mBEEF predicts that ScCuIn (space group #194) has a volume of 18.8 Å³/atom.

DFT-LDA gives RbAg3TeSe (space group P3m1) an elastic constant C33 of 15.01 GPa, an elastic constant C44 of 15.50 GPa, a highest zone-centre vibration of the computed cell of 264.7 cm⁻¹, a Poisson's ratio (Hill average) of 0.259, a longitudinal speed of sound in a polycrystal of 2.385 km/s and a transverse speed of sound in a polycrystal of 1.360 km/s.

HSE06 hybrid DFT gives Sn5HgSe6 (space group C2/m) (remark: doubtful: it includes the strain energy of another functional's geometry) a formation energy of -0.34 eV/atom.

MS1 predicts that LaW₂Ge₂C (space group #123) has a density of states within about 0.4 eV of the Fermi level of 0.440 states/eV per atom.

DD-r2SCANH predicts that SnPbAuI₇ (space group #1) has a theoretical band gap of 1.58 eV.

r2SCAN meta-GGA predicts that Sc₂PbZrO₆ (space group #146) has a lowest optical phonon at the zone centre (negative if imaginary) of 85.69 cm⁻¹, a mean electronic relative permittivity of 5.057, a long-wavelength refractive index (mean over directions) of 2.249 and a birefringence (extraordinary less ordinary index) of -0.065.

BEEF-vdW predicts that RbAgBr₂ (space group #166) has a volume of 33.9 Å³/atom.

PET-OMAD-S (machine-learned potential) gives V₃PtN (space group #221) (remark: without LO-TO splitting) a highest zone-center phonon of 715 cm-1.

GGA-PBEsol predicts that SiGeC₂ (space group #40) has a volume of 13.8 Å³/atom.

GGA-PBEsol predicts that Zr₂GaN (space group #166) has a volume of 15.7 Å³/atom.

GGA-PBEsol gives In₂GaBSbP₃ (space group #25) a longitudinal speed of sound in a polycrystal of 5.106 km/s, a transverse speed of sound in a polycrystal of 2.875 km/s and an elastic Debye temperature of 340.0 K.

r2SCAN meta-GGA gives ZnIn₂S₂Se₂ (space group #1) a static dielectric constant of 9.6.

r2SCAN meta-GGA gives CsKPdCl4 (space group Pmmm) (remark: doubtful) an electron effective mass of 1.36 m_e.

HSE06 hybrid DFT gives YScIrNi (space group #216) a density of states within about 0.2 eV of the Fermi level of 0.432 states/eV per atom and a mean Fermi velocity of 7.309 10⁵ m/s.

HSE06 hybrid DFT predicts that GaSbAs₂ (space group #166) (with the lattice vectors of GaAlAs₂) (remark: without LO-TO splitting) has a highest zone-center phonon of 218 cm-1.

PET-OMAD-S (machine-learned potential) gives Hf₄Ti₄BiAsSb₂ (space group #38) a formation energy of -0.53 eV/atom.

GGA-PBEsol gives NiCu₂In₄ (space group #166) (under biaxial strain of +3% in the (0001) plane) a volume of 19.4 Å³/atom.

MACE-MPA-0 (machine-learned potential) gives CaY₂SnO₆ (space group #146) a volume of 14.4 Å³/atom.

rVV10 predicts that BiPSe₂I₂ (space group #6) has a lowest optical phonon at the zone centre (negative if imaginary) of -96.01 cm⁻¹.

GAM predicts that Cu₂ZnSnSe₄ (space group #121) has a lowest optical phonon at the zone centre (negative if imaginary) of 52.45 cm⁻¹.

r2SCAN meta-GGA gives MgCdI₂ (space group #194) a formation energy of -0.82 eV/atom.

GGA-PBEsol predicts that FrKBr₂ (space group #166) (with the lattice vectors of FrKCl₂) (remark: without LO-TO splitting) has a highest zone-center phonon of 141 cm-1.

DFT-LDA predicts that MgNbVO₂F₈ (space group #8) has a volume of 14.0 Å³/atom.

r2SCAN meta-GGA predicts that BeCl₂ (space group #122) (remark: without LO-TO splitting) has a highest zone-center phonon of 580 cm-1.